First-principles data

When AgAl3As2Te2 [No. 115] is calculated with r²SCAN+D3(BJ), the mh* (harmonic average over directions) is 0.657 m0.
When Cu3Au-type Ni3Sn (+1.6% strain applied along the [001] axis) is calculated with DFT-LDA (remark: without LO-TO splitting), the highest-frequency Γ mode without LO–TO splitting is 270 1/cm.
When AlErO3 [No. 167] is calculated with DFT (PBEsol) (remark: doubtful), the mh* (harmonic average over directions) is 4.294 m0.
When AsBiLu2 [No. 166] (+2.4% (0001) biaxial strain, out-of-plane dimension fixed) is calculated with DFT (PBEsol), the computed band gap Eg is 0.00 eV.
When Ag2Cu2Te4Ti [No. 121] (biaxially strained by -0.75% in the (001) plane) is calculated with HSE06 hybrid DFT, the computed band gap Eg is 1.64 eV.
We ran PET-OMat-S (machine-learned potential) on Ni5Tl [No. 65] and found that its B0 is 159 GPa.
When unstrained LiNbO3 (R3c) is measured, the smallest direct gap is 4.3 eV (single crystal, 298 K, direct transition). When ilmenite-type LiNbO3 [No. 148] (+1% (0001) biaxial strain, out-of-plane dimension fixed) is calculated with DD-RSH-CAM, the computed Eg (direct) is 6.891 eV.
We ran WC on CuPbSb [No. 198] and found that its average DOS within approximately ±0.4 eV of the Fermi level is 0.541 states/eV per atom.
We ran rMS-RPBEl on AuCdCs2I [No. 129] and found that its average volume per atom is 53.6 Å^3/atom.
When InN2Sc [No. 166] is calculated with PET-OMAD-S (machine-learned potential), the formation enthalpy is -0.95 eV/atom.
When L12 Ni3Pt [No. 221] (biaxially strained by +2% in the (110) plane) is calculated with HSEsol (remark: doubtful: the cells may be in different spin or electronic states, so their differences needn't come from the stated change), the softest optical mode frequency at q = 0 (negative if unstable) is 137.9 1/cm.
When orthorhombic N2SiZn [No. 33] is calculated with HSE06 hybrid DFT, the computed band gap Eg is 4.89 eV.